Simulation summary

r²SCAN+rVV10 run on (10-1)-oriented CsNb3O6 surface (space group Cm, no. 8) (remark: may be polar) finished: γ_surf = 0.77 J/m^2
DFT-r2SCAN run on Ho2Ni12As7 (space group P-6), (12-31) surface, no spin finished: γ_surf = 1.26 J/m^2
DFT-r2SCAN run on (100)-oriented ordered CsGa0.5Al0.5TiO4 surface (space group P2_1, no. 4) finished: γ_surf = 0.47 J/m^2
DFT-r2SCAN run on (001)-oriented ordered W0.5Mo0.5S2 surface (space group Pnma, no. 62) finished: γ_surf = 0.03 J/m^2
DFT-r2SCAN run on TlBa4InTa2O12 (space group R-3), (01-18) surface finished: γ_surf = 1.18 J/m^2
DFT-PBEsol run on (331)-oriented Hf2ReZn surface (space group Fm-3m, no. 225) finished: γ_surf = 2.21 J/m^2
r²SCAN+rVV10 run on (001)-oriented KNa5(C2O4)3 surface (space group P-1, no. 2) finished: γ_surf = 0.39 J/m^2
DFT-r2SCAN run on (221)-oriented Ti2IrBe surface (space group Fm-3m, no. 225) finished: γ_surf = 2.01 J/m^2
r²SCAN+rVV10 run on (11-1)-oriented CaYSi2Te6 surface (space group P2_1, no. 4) finished: γ_surf = 0.37 J/m^2
DFT-r2SCAN run on VPt2N (space group R3m), (0001) surface finished: γ_surf = 0.77 J/m^2
DFT-r2SCAN run on Ca4Al6O12(O2) (space group Fmm2, no. 42), (311)-oriented surface finished: γ_surf = 1.39 J/m^2
DFT-r2SCAN run on Cd3(BO3)2 (space group Pnnm), (012) surface finished: γ_surf = 0.86 J/m^2
DFT-r2SCAN run on V3O (space group P21/m), (101) surface finished: γ_surf = 2.13 J/m^2
DFT-r2SCAN run on (101)-oriented B11 TiCu surface finished: γ_surf = 2.30 J/m^2
DFT-r2SCAN run on B5C6N5 (space group Cc), (010) surface finished: γ_surf = 3.75 J/m^2
r²SCAN+rVV10 run on CsThCuPo3 (space group Pnma), (101) surface finished: γ_surf = 0.25 J/m^2
DFT-r2SCAN run on (3-1-21)-oriented beryllium orthophosphate surface (space group R3, no. 146) finished: γ_surf = 1.02 J/m^2
DFT-r2SCAN run on (001)-oriented Ru4Zn2Si3 surface (space group I4/mmm, no. 139) finished: γ_surf = 0.97 J/m^2
DFT-r2SCAN run on Zr6Ga2C (space group P21/c), (10-2) surface finished: γ_surf = 1.71 J/m^2
DFT-r2SCAN run on (010)-oriented Sr5NiPd2Zn2 surface (space group Pnma, no. 62), treated as non-magnetic finished: γ_surf = 0.68 J/m^2
DFT-r2SCAN run on (111)-oriented PbHgCd4O4(BO3)2 surface (space group Pnma, no. 62) finished: γ_surf = 0.88 J/m^2
DFT-r2SCAN run on (101)-oriented Cs3ZnF5 surface (space group I4/mcm, no. 140) finished: γ_surf = 0.26 J/m^2
r²SCAN+rVV10 run on (131)-oriented Nb3I6F surface (space group Cmce, no. 64) finished: γ_surf = 0.19 J/m^2
DFT-r2SCAN run on (112)-oriented barium aluminum niobate surface (space group Pmc2_1, no. 26) (remark: perhaps lowered by a distortion) finished: γ_surf = 0.81 J/m^2